cubic Cr2RbF6 in Fd-3m, no. 227 was studied in PBE, where its magnetic moment per atom equals 0.78 μ_B/atom. monoclinic CoKCl4 in C2/c, no. 15 was studied in r2SCAN+rVV10, where its magnetic moment per atom equals 0.00 μ_B/atom. tetragonal CrLa2BaS5 in I4/mcm, no. 140 was studied in PBE, where its magnetic moment per atom equals 0.00 μ_B/atom. Within PBE, cubic lanthanum bismuthide in Fm-3m, no. 225 is found to have a magnetic moment per atom of 0.00 μ_B/atom. orthorhombic Tl2LiCl3 in Cmcm, no. 63 was studied in r2SCAN+rVV10, where its magnetic moment per atom equals 0.00 μ_B/atom. tetragonal Zn2Ni in P4/mmm, no. 123 was studied in r2SCAN, where its magnetic moment per atom equals 0.00 μ_B/atom. Within r2SCAN, tetragonal thallium monoselenide in I4/mcm, no. 140 is found to have a magnetic moment per atom of 0.00 μ_B/atom. Nd3Pd3Bi4 in I-43d was studied in r2SCAN (remark: 4f moments left out), where its magnetic moment per atom equals 0.00 μ_B/atom. Within r2SCAN+U+rVV10, RuMoBr6 in Pmm2 is found to have a magnetic moment per atom of 0.00 μ_B/atom. Within r2SCAN, tetragonal ZnNb2 in I4/mmm, no. 139 is found to have a magnetic moment per atom of 0.00 μ_B/atom. Within r2SCAN, hexagonal Sn3Pt2NiSc3 in P-62m, no. 189 is found to have a magnetic moment per atom of 0.00 μ_B/atom. cubic lutetium oxide was studied in r2SCAN, where its magnetic moment per atom equals 0.00 μ_B/atom.